Computed values

compound  space group  case  functional  result
Cd2 Ga1 Pt3  R3̄m, no. 166  -  r²SCAN  colour CIELAB (L*) 81; colour CIELAB (a*) -2; colour CIELAB (b*) 6; colour CIELAB (C*) 6
C15H15N5O4  P-1  -  r2SCAN+rVV10  distance to the next valence band 0.00 eV
Ca2 Pd2 Sn3  C2/m, no. 12  -  r²SCAN  states at the Fermi level 0.41 per eV per atom
TlVPS5  C2/m  -  HSE  calculated least direct gap 1.48 eV; calculated band gap with spin-orbit coupling 1.37 eV
Cs1 F5 Hg2  Immm, no. 71  -  r²SCAN  volume 16.9 Å³/atom
Al1 Co3  Pm3̄m, no. 221  -  r²SCAN  states at the Fermi level 0.56 per eV per atom
Fe1 K1 O7 P2  P2₁/c, no. 14  -  r2SCAN+U  largest spin moment within a sphere 4.06 μB; mean spin splitting in the top 1 eV of filled states 0.017 eV; mean spin splitting in the bottom 1 eV of empty states 0.00 eV; best other order less best altermagnet 0.1 meV per magnetic atom
Ba3AlO  Pm-3m  -  r2SCAN+rVV10  formation energy -1.24 eV/atom
Na2 Se5 Si2  Cmcm, no. 63  -  r2SCAN+rVV10  formation energy -0.85 eV/atom
PbMgSn2Br8  P2/m  -  HSE  calculated band gap 3.04 eV
Cl4 Co1 Rb2  Pnma, no. 62  -  r2SCAN+U+rVV10  electron density of states mass 5.1 m_e; effective density of conduction states at 300 K 2.9e+20 per cm³; distance to the next conduction band of its spin 0.00 eV; distance to the conduction bottom of the other spin 0.07 eV; hole mass 9.5 m_e; hole density of states mass 4.4 m_e
YCuSnSe3  P21/m  -  r2SCAN+rVV10  energy above hull 50 meV/atom; cohesive energy 4.41 eV/atom; density 5.81 g/cm³; formation energy with spin-orbit coupling -1.064 eV/atom
B1 Ta1 Ti1  Cmcm, no. 63  -  r²SCAN  interband ε2 (0.5 eV) 53; interband ε2 (0.75 eV) 33; interband ε2 (1 eV) 21; interband ε2 (1.25 eV) 19; interband ε2 (1.5 eV) 17; interband ε2 (2 eV) 13
Ca4 Sb1 Si1  P4/mmm, no. 123  -  r²SCAN  interband ε2 (0.5 eV) 0.63; interband ε2 (0.75 eV) 0.06; interband ε2 (1 eV) 0.11; interband ε2 (1.25 eV) 1.2; interband ε2 (1.5 eV) 3.0; interband ε2 (2 eV) 3.9
CsKEu2Sb2  P4mm  151Eu Mössbauer spectrum  r2SCAN+rVV10  isomer shift against EuF3 (Eu) -9.4 mm/s; quadrupole coupling (Eu) 6.34 mm/s; field gradient Vzz (Eu) 5.05 ×10²¹ V/m²; field gradient's asymmetry (Eu) 0.07
Ba2ZnRuO6  Fm-3m  -  r²SCAN  colour CIELAB (L*) 58; colour CIELAB (a*) 12; colour CIELAB (b*) 1; colour CIELAB (C*) 12
CaCoAs2O7  P21/c  -  r2SCAN+U  electrons per atom (filled shells, Co 3d) 7.2; band centre from the valence band top (filled shells, Co 3d) -2.29 eV; electrons per atom (filled shells, As 4s) 0.5; band centre from the valence band top (filled shells, As 4s) -9.34 eV; electrons per atom (filled shells, As 4p) 1.2; band centre from the valence band top (filled shells, As 4p) -5.45 eV
Al1 Ca1 Si1  I4₁md, no. 109  -  r²SCAN  quadrupole coupling size (Al) 4.09 MHz; highest NQR line (Al) 1.22 MHz; field gradient Vzz (Si) 0.91 ×10²¹ V/m²; field gradient's asymmetry (Si) 0.99
HfAgGa2  P4/mmm  -  r²SCAN  mean Bader charge (Hf) 1.42 e; mean Bader charge (Ag) -0.62 e; mean Bader charge (Ga) -0.40 e
Ac1 Cr2 O8 Rb1  P3̄m1, no. 164  -  r²SCAN  field gradient Vzz (Rb) -2.77 ×10²¹ V/m²; field gradient's asymmetry (Rb) 0.00; quadrupole coupling size (Rb) 8.93 MHz; highest NQR line (Rb) 4.46 MHz; field gradient Vzz (Cr) -0.92 ×10²¹ V/m²; field gradient's asymmetry (Cr) 0.00
Ag3 Ba1 Sn1  Imma, no. 74  -  r²SCAN  colour CIELAB (L*) 80; colour CIELAB (a*) 3; colour CIELAB (b*) 4; colour CIELAB (C*) 5
O4 P1 Rb1 Zn1  P2₁, no. 4  -  HSE  calculated least direct gap 5.70 eV; calculated band gap with spin-orbit coupling 5.70 eV
K2CeEr2S6  C2/m  -  r2SCAN+rVV10  distance to the next valence band 0.00 eV
Ag1 Rb1 Te3 Zr1  P2₁/m, no. 11  -  r2SCAN+rVV10 shifted to the HSE06 gap  refractive index at long wavelengths 3.06; electronic permittivity 9.36; refractive index at 589 nm 3.58; birefringence at long wavelengths 0.574; birefringence at 589 nm 1.135; onset of direct absorption at 1 per μm 0.92 eV